## K2CeMgTe4 (space group P2/m)
r²SCAN+rVV10 results
electron effective mass for density of states calculations: 35 m_e
Nc at 300 K: 5.2e+21 cm⁻³
E_CB2 − E_CB1: 0.00 eV
hole effective mass mp*: 1.9 m_e
m*_DOS,h: 3.2 m_e
300 K effective density of valence-band states NV: 1.4e+20 cm⁻³

## CeRhTe (space group F-43m)
DFT-r2SCAN results
electron effective mass for density of states calculations: 2.6 m_e
Nc at 300 K: 1.1e+20 cm⁻³
energy separation to the next conduction band of the same spin: 0.00 eV
energy distance to the bottom of the conduction band of opposite spin: 0.01 eV
hole effective mass mp*: 3.3 m_e
m*_DOS,h: 9.2 m_e

## LiCdPO4 (space group Pna21)
DFT-r2SCAN results
electron effective mass for density of states calculations: 0.47 m_e
Nc at 300 K: 8e+18 cm⁻³
E_CB2 − E_CB1: 1.32 eV
hole effective mass mp*: 3.3 m_e
m*_DOS,h: 7.7 m_e
300 K effective density of valence-band states NV: 5.4e+20 cm⁻³

## Ba2LaUO6 (space group I4/m)
r²SCAN+U results
electron effective mass for density of states calculations: 5.4 m_e
Nc at 300 K: 3.1e+20 cm⁻³
energy separation to the next conduction band of the same spin: 0.06 eV
m*_DOS,h: 34 m_e
300 K effective density of valence-band states NV: 4.9e+21 cm⁻³
E(VB) − E(VB−1) in the spin channel of the valence-band maximum: 1.25 eV

## YBi3Cr4O12 (space group Pm)
r²SCAN+U results
electron effective mass for density of states calculations: 3.0 m_e
Nc at 300 K: 1.3e+20 cm⁻³
energy separation to the next conduction band of the same spin: 0.00 eV
hole effective mass mp*: 2.1 m_e
m*_DOS,h: 3.2 m_e
300 K effective density of valence-band states NV: 1.4e+20 cm⁻³

## CaNiVO(PO4)2 (space group Pnma)
r²SCAN+U results
electron effective mass for density of states calculations: 12 m_e
Nc at 300 K: 1.1e+21 cm⁻³
energy separation to the next conduction band of the same spin: 0.00 eV
hole effective mass mp*: 30 m_e
m*_DOS,h: 13 m_e
300 K effective density of valence-band states NV: 1.1e+21 cm⁻³

## Cs2TiI4Cl2 (space group C2/m)
r²SCAN+rVV10 results
electron effective mass for density of states calculations: 5.6 m_e
Nc at 300 K: 3.3e+20 cm⁻³
E_CB2 − E_CB1: 0.13 eV
hole effective mass mp*: 1.5 m_e
m*_DOS,h: 4.3 m_e
300 K effective density of valence-band states NV: 2.2e+20 cm⁻³

## C21H30CuF6Sb (space group R3)
r²SCAN+rVV10 results
electron effective mass for density of states calculations: 2.8 m_e
Nc at 300 K: 1.1e+20 cm⁻³
E_CB2 − E_CB1: 0.79 eV
hole effective mass mp*: 8.5 m_e
m*_DOS,h: 9.6 m_e
300 K effective density of valence-band states NV: 7.5e+20 cm⁻³

## MnP2O7 (space group P-1)
r²SCAN+U results
electron effective mass for density of states calculations: 2.9 m_e
Nc at 300 K: 1.2e+20 cm⁻³
energy separation to the next conduction band of the same spin: 0.16 eV
hole effective mass mp*: 6.5 m_e
m*_DOS,h: 6.2 m_e
300 K effective density of valence-band states NV: 3.8e+20 cm⁻³

## Rb2LiDyCl6 (space group P21/c)
r²SCAN+rVV10 results
electron effective mass for density of states calculations: 3.1 m_e
Nc at 300 K: 1.4e+20 cm⁻³
E_CB2 − E_CB1: 0.00 eV
hole effective mass mp*: 2.5 m_e
m*_DOS,h: 7.5 m_e
300 K effective density of valence-band states NV: 5.2e+20 cm⁻³

## Li4BiRhO6 (space group C2)
DFT-r2SCAN results
electron effective mass for density of states calculations: 1.1 m_e
Nc at 300 K: 2.9e+19 cm⁻³
E_CB2 − E_CB1: 1.71 eV
hole effective mass mp*: 4.6 m_e
m*_DOS,h: 8.6 m_e
300 K effective density of valence-band states NV: 6.3e+20 cm⁻³

## CaTi4O8 (space group P-1)
r²SCAN+U results
electron effective mass for density of states calculations: 3.1 m_e
Nc at 300 K: 1.3e+20 cm⁻³
energy separation to the next conduction band of the same spin: 0.11 eV
hole effective mass mp*: 9.4 m_e
m*_DOS,h: 18 m_e
300 K effective density of valence-band states NV: 1.9e+21 cm⁻³

## CuFeICl3 (space group P1)
r²SCAN+U+rVV10 results
electron effective mass for density of states calculations: 11 m_e
Nc at 300 K: 9.1e+20 cm⁻³
energy separation to the next conduction band of the same spin: 0.07 eV
hole effective mass mp*: 6.7 m_e
m*_DOS,h: 8.7 m_e
300 K effective density of valence-band states NV: 6.4e+20 cm⁻³

## AgInSiSe4 (space group I-4)
r²SCAN+rVV10 results
electron effective mass for density of states calculations: 0.22 m_e
Nc at 300 K: 2.6e+18 cm⁻³
E_CB2 − E_CB1: 1.45 eV
hole effective mass mp*: 1.1 m_e
m*_DOS,h: 2.0 m_e
300 K effective density of valence-band states NV: 7.1e+19 cm⁻³

## SmPS (space group Pnma)
DFT-r2SCAN results
electron effective mass for density of states calculations: 0.33 m_e
Nc at 300 K: 4.8e+18 cm⁻³
E_CB2 − E_CB1: 0.35 eV
hole effective mass mp*: 1.9 m_e
m*_DOS,h: 2.7 m_e
300 K effective density of valence-band states NV: 1.1e+20 cm⁻³

## Cs3NaBe2H8 (space group P-3m1)
DFT-r2SCAN results
electron effective mass for density of states calculations: 1.2 m_e
Nc at 300 K: 3.3e+19 cm⁻³
E_CB2 − E_CB1: 0.53 eV
hole effective mass mp*: 2.0 m_e
m*_DOS,h: 3.1 m_e
300 K effective density of valence-band states NV: 1.4e+20 cm⁻³

## K4SrNp3O12 (space group Im-3m)
DFT-r2SCAN results
electron effective mass for density of states calculations: 5.7 m_e
Nc at 300 K: 3.4e+20 cm⁻³
energy separation to the next conduction band of the same spin: 0.00 eV
m*_DOS,h: 49 m_e
300 K effective density of valence-band states NV: 8.5e+21 cm⁻³
E(VB) − E(VB−1) in the spin channel of the valence-band maximum: 0.00 eV

## Mg5Se4S (space group Immm)
DFT-r2SCAN results
electron effective mass for density of states calculations: 0.67 m_e
Nc at 300 K: 1.4e+19 cm⁻³
E_CB2 − E_CB1: 0.50 eV
hole effective mass mp*: 0.67 m_e
m*_DOS,h: 1.3 m_e
300 K effective density of valence-band states NV: 3.5e+19 cm⁻³

## Ca2ZnN2 (space group I4/mmm)
DFT-r2SCAN results
electron effective mass for density of states calculations: 4.9 m_e
Nc at 300 K: 2.7e+20 cm⁻³
E_CB2 − E_CB1: 2.87 eV
hole effective mass mp*: 1.1 m_e
m*_DOS,h: 2.1 m_e
300 K effective density of valence-band states NV: 7.7e+19 cm⁻³

## C3H12NNaO8P2 (space group P-1)
r²SCAN+rVV10 results
electron effective mass for density of states calculations: 1.5 m_e
Nc at 300 K: 4.8e+19 cm⁻³
E_CB2 − E_CB1: 0.41 eV
hole effective mass mp*: 14 m_e
m*_DOS,h: 10 m_e
300 K effective density of valence-band states NV: 8.3e+20 cm⁻³

## SrCaSn2Br8 (space group P2/m)
r²SCAN+rVV10 results
electron effective mass for density of states calculations: 1.6 m_e
Nc at 300 K: 5.1e+19 cm⁻³
E_CB2 − E_CB1: 0.44 eV
hole effective mass mp*: 1.4 m_e
m*_DOS,h: 2.4 m_e
300 K effective density of valence-band states NV: 9.4e+19 cm⁻³

## C12H12O4 (space group P21)
r²SCAN+rVV10 results
electron effective mass for density of states calculations: 6.6 m_e
Nc at 300 K: 4.3e+20 cm⁻³
E_CB2 − E_CB1: 0.00 eV
hole effective mass mp*: 3.5 m_e
m*_DOS,h: 4.2 m_e
300 K effective density of valence-band states NV: 2.2e+20 cm⁻³

## C14H10Ag2N2O9 (space group C2/c)
r²SCAN+rVV10 results
electron effective mass for density of states calculations: 4.9 m_e
Nc at 300 K: 2.7e+20 cm⁻³
E_CB2 − E_CB1: 0.00 eV
m*_DOS,h: 25 m_e
300 K effective density of valence-band states NV: 3.2e+21 cm⁻³
E(VB) − E(VB−1): 0.00 eV

## Pb2ZrTiO6 (space group R3)
DFT-r2SCAN results
electron effective mass for density of states calculations: 7.1 m_e
Nc at 300 K: 4.8e+20 cm⁻³
E_CB2 − E_CB1: 0.00 eV
hole effective mass mp*: 0.98 m_e
m*_DOS,h: 1.9 m_e
300 K effective density of valence-band states NV: 6.7e+19 cm⁻³